Simulation summary

r2SCAN meta-GGA run on CoNi4Al5 in P3m1, #156, at 2 GPa finished: density of electronic states g(E) within roughly 0.2 eV on either side of the Fermi level = 0.568 states/eV per atom, spin polarization ratio near the Fermi energy = -26.32 %, highest spin moment of any atom = 1.550 μB
HSE06 hybrid DFT run on In2AsB2P5 in I-4m2, #119 finished: calculated electronic band gap = 0.0 eV
WC run on Cd2Al2SiGeO8F2 in C2, #5, -2.4% uniaxial strain along [010], other dimensions held finished: calculated electronic band gap = 2.8 eV
HSE12s+SOC run on Bi6Se5 in C2/m, #12 finished: atomic volume = 29 Å^3/atom
rVV10 run on vanadium(IV) telluride (VTe2) in Pa-3, #205 finished: S-wave velocity of the polycrystalline material = 2.482 km s⁻¹, elastic Debye temperature θ_D = 274.9 K
DFT (PBEsol) run on NbCoNiAl in F-43m, #216, -1% biaxial strain in the (001) plane finished: orbital moment m_orb of the most strongly magnetic element = 0.023 μB, energy relative to the unstrained structure = 1.016 meV/atom, avg. in-plane stress (+ = tension) = -1.126 GPa
HSE06 hybrid DFT run on LaPdAs in I41md, #109 finished: isotropic shear modulus μ (Hill approximation) = 37.99 GPa, Young's modulus E in the Hill approximation = 101.2 GPa, C11 = 159.6 GPa, C12 = 63.02 GPa, C13 = 68.74 GPa, C33 = 185.1 GPa
DFT (PBEsol) run on NiMoCl6 in R-3, #148 finished: formation energy per atom = -0.8 eV/atom
TM run on ZnPb2SnS4 in C2/m, #12 (remark: doubtful: it includes the strain energy of another functional's geometry) finished: formation energy per atom = -0.5 eV/atom
r2SCAN meta-GGA run on Ir2Pd2CoNi3Si4 in Fmm2, #42, +1.5% shear strain between [010] and [100] finished: ⟨d_NN⟩ = 2.303 angstrom, shortest Co nearest-neighbour distance = 2.236 angstrom, largest Co–ligand distance in the first coordination shell = 2.492 angstrom
SevenNet-l3i5 (machine-learned potential) run on vanadium hemicarbide (V2C) in Pnma, #62 finished: isotropic shear modulus μ (Hill approximation) = 78.25 GPa, Young's modulus E in the Hill approximation = 211.4 GPa, polycrystalline Poisson's ratio ν (Hill average) = 0.351, longitudinal sound velocity v_l (polycrystalline) = 7.725 km s⁻¹, S-wave velocity of the polycrystalline material = 3.700 km s⁻¹, elastic Debye temperature θ_D = 556.5 K; vs expt.: V2C (phase not stated): Debye temperature = 490 K (calorimetric, low-temperature specific heat)
DFT (PBEsol) run on SrCa3Au4 in P3m1, #156 finished: density of electronic states g(E) within roughly 0.2 eV on either side of the Fermi level = 0.528 states/eV per atom, isotropic shear modulus μ (Hill approximation) = 8.85 GPa, Young's modulus E in the Hill approximation = 24.12 GPa, C11 = 73.80 GPa, C12 = 56.36 GPa, C13 = 19.62 GPa
WC run on MgNi5 in P-62m, #189 finished: net magnetic moment μ = 0.3 Bohr magnetons per atom
optB88-vdW run on ZnV2S6 in C2/m, #12 (remark: doubtful: it includes the strain energy of another functional's geometry) finished: formation energy per atom = -1.0 eV/atom
mTASK run on In2Al2Ga2Te5Se in Cm, #8, +4.5% uniaxial strain along [010] finished: calculated electronic band gap = 1.6 eV
DFT (PBEsol) run on B3 beryllium telluride, -2.4% uniaxial strain along [110] finished: atomic volume = 22 Å^3/atom